DFT results

the reaction WO2Cl2(g) + 3/2 Si2H6(g) → W(s) + SiCl2(g) + 2 SiO(g) + 9/2 H2(g) by ωB97M-V with measured sublimation enthalpies (remark: this method missed its lab check) => change in enthalpy on reaction, ΔH, at 298 K 1.88 eV
the reaction Ni(tmeda)Cl2(g) + 1/2 Si2H6(g) → Ni(s) + tmeda(g) + SiCl2(g) + 3/2 H2(g), tmeda: tetramethylethylenediamine by ωB97M-V with measured sublimation enthalpies (remark: this method missed its lab check) => change in enthalpy on reaction, ΔH, at 298 K 0.91 eV